Calculations on the added Zr atom (originally bonded to 6 F) carrying 2 dmae (the surface has 2 F fewer; dmae = 2-dimethylaminoethoxide) on β-ZrF4(100) with one added ZrF4 unit (1.54 nm² cell) with r²SCAN+rVV10 yield a Bader charge of the Zr atom of 2.73 e, a total Bader charge on the ligands of -0.86 e, a Zr atom outward displacement of 1.00 Å, a shortest Zr-surface bond distance, d_min of 2.13 Å and a number of bonds still linking the Zr atom to the surface of 2.
With r²SCAN+rVV10, we obtain for a top Zr atom (originally bonded to 6 F; already out on the surface, 6.4 Å from its lattice site) carrying 2 acnac (the surface has 2 F fewer; acnac = 4-iminopent-2-en-2-olate) on fluorinated monoclinic ZrO2(-111), with 18.0 F per nm² (in a rebuilt form of the surface, 1.33 nm² cell) (remark: includes a rearrangement of the surface; the surface has many rebuilt forms, and lower ones may exist; the surface is metastable, as it has a lower form) a Bader charge of the Zr atom of 2.71 e, a total Bader charge on the ligands of -0.98 e, a Zr atom outward displacement of -0.10 Å, a shortest Zr-surface bond distance, d_min of 2.18 Å and a number of bonds still linking the Zr atom to the surface of 3.